First-principles data

According to r²SCAN+rVV10 with HSE06 band edges, an orthorhombic Pt3Ge2(100) contact on fluorite CaF2(111) (remark: this method failed a lab check: a barrier's change between two metals on one substrate) has a Schottky barrier to the conduction band of 4.07 eV and a Schottky barrier to the valence band of 5.42 eV. At the r²SCAN+rVV10 with HSE06 band edges level, monoclinic HfSe3(101) grown on triclinic Nb2Se9(001) shows a valence-band offset (HfSe3 minus Nb2Se9) of 0.519 eV and a conduction-band offset (HfSe3 minus Nb2Se9) of -0.142 eV. At the HSE06 + SOC level, the interface of InAs with CdSe, pseudomorphic on InAs(110) shows a valence-band offset (InAs minus CdSe) of 0.800 eV, a calculated energy gap of InAs of 0.300 eV and a calculated energy gap of CdSe of 1.38 eV. At the HSE06 + SOC level, the interface of In0.5625Al0.4375As0.9375P0.0625 with In0.5625Al0.0625Ga0.375As, pseudomorphic on In0.625Ga0.375As(001) shows a conduction-band offset (In0.5625Al0.0625Ga0.375As minus In0.5625Al0.4375As0.9375P0.0625) of -0.433 eV, a valence-band offset (In0.5625Al0.4375As0.9375P0.0625 minus In0.5625Al0.0625Ga0.375As) of -0.210 eV, a calculated energy gap of In0.5625Al0.4375As0.9375P0.0625 of 1.28 eV and a calculated energy gap of In0.5625Al0.0625Ga0.375As of 0.641 eV. At the r²SCAN+rVV10 with HSE06 band edges level, F-43m GaAs(110) on Cmc21 Ge2ON2(110) shows a valence-band offset (GaAs minus Ge2ON2) of 2.79 eV and a conduction-band offset (GaAs minus Ge2ON2) of -0.358 eV. At the HSE06 + SOC level, the interface of In0.5625Ga0.4375As0.25P0.75 with Al0.1875Ga0.8125As0.5625P0.4375, pseudomorphic on GaAs(001) shows a conduction-band offset (Al0.1875Ga0.8125As0.5625P0.4375 minus In0.5625Ga0.4375As0.25P0.75) of 0.300 eV, a valence-band offset (In0.5625Ga0.4375As0.25P0.75 minus Al0.1875Ga0.8125As0.5625P0.4375) of -0.00961 eV, a calculated energy gap of In0.5625Ga0.4375As0.25P0.75 of 1.52 eV and a calculated energy gap of Al0.1875Ga0.8125As0.5625P0.4375 of 1.81 eV. At the r²SCAN+rVV10 level, monoclinic BaBiO3(111) on chalcopyrite AgAlTe2(110) shows an interfacial work of separation of 1.35 J m⁻², a shortest distance across the interface of 1.69 angstrom and an interfacial dipole energy of -0.603 eV. According to r²SCAN+rVV10, Pm-3m NdCd(110) on Fm-3m Cu(110), fit 4 has an interfacial work of separation of 2.59 J m⁻², a shortest distance across the interface of 2.57 angstrom and a CPD of -0.935 eV. At the r²SCAN with HSE06 band edges level, a PtSr gate electrode on SiO2 (remark: a learned potential made the glass; doubtful) shows a Schottky barrier to the valence band of 6.18 eV. At the r²SCAN+rVV10 level, monoclinic Nb2Se(100) on rhombohedral RbSmS2(10-14), fit 2 shows a shortest distance across the interface of 2.59 angstrom and an interfacial dipole energy of 1.52 eV. According to r²SCAN+rVV10, rock-salt InTe(110) on monoclinic Cu2SiSe3(010) (remark: this method failed a lab check: work of separation) has an interfacial work of separation of 0.515 J m⁻². According to DFT (r2SCAN), silver in nickel at 600 K has a GB segregation free energy of -0.625 eV, a lowest site segregation energy ΔE_seg of -0.917 eV and a volume misfit of the solute atom of 6.73 Å3. At the r²SCAN+rVV10 with HSE06 band edges level, a fcc Ag(111) contact on β-Mg2V2O7(010) (remark: this method failed a lab check: a barrier's change between two metals on one substrate) shows a Schottky barrier to the conduction band of 0.512 eV and a Schottky barrier to the valence band of 3.71 eV. At the r²SCAN+rVV10 level, orthorhombic Co2Si(101) on orthorhombic Ir3Si4(100) shows an interfacial work of separation of 4.17 J m⁻², a shortest distance across the interface of 2.11 angstrom and a CPD of 0.421 eV. According to r²SCAN+rVV10, orthorhombic SiSe2(010) on monoclinic As2Se3(010) has an interfacial work of separation of 0.225 J m⁻², a shortest distance across the interface of 3.44 angstrom and an interfacial dipole energy of -0.104 eV. At the r²SCAN+rVV10 level, F-43m CdSe(110) on P-4m2 CdZnTe2(112) [zincblende (110)] shows an interfacial work of separation of 0.869 J m⁻², a shortest distance across the interface of 2.46 angstrom and an interfacial dipole energy of -0.0155 eV.